Calculated properties

Mg31NiO32 (space group R-3m) by r2SCAN+U → shear modulus 134 GPa, Young's modulus 318 GPa
PbBrF (space group P4/nmm), (001) surface by r2SCAN → ionization potential 7.4 eV
monoclinic As2Te3, temperature: 300, carriers: holes, doping: 19 by r2SCAN → ratio of the best axis's peak power factor with holes at 300 K by AMSET to the worst axis's at that doping 8.5, peak figure of merit with holes at 300 K for an assumed lattice 0.45, holes' deformation potential 2.5 eV, electronic permittivity, as AMSET was given it 29.6
orthorhombic Ba2Ag7 (space group Cmcm) by r2SCAN, for the best-conducting or the mean polarisation (remark: above a zero of ε1 at 4.29 eV that is too damped to count) → energy of the lowest plasmon for the best-conducting or the mean polarisation 7.67 eV
monoclinic Tb4Fe2O9 (space group P2_1/c) by HSE06 (remark: 4f levels left out) → computed band gap 4.1 eV
trigonal GaGeSe (space group P-3m1) by r2SCAN+D4 → density 5.07 g/cm³, energy above competing phases 15 meV/atom
trigonal CdBe5Te6 (space group P31m) by HSE06 → formation energy -0.5 eV per atom
orthorhombic YIn4GaN6 (space group Pmc2_1) by r2SCAN → shear modulus 55 GPa, Young's modulus 145 GPa